Y<sub>2</sub>Ni<sub>4</sub>Ga<sub>3</sub> (space group Cmce), (010) surface plane, spin-paired calculation by r²SCAN → surface energy per unit area 1.6 J/m²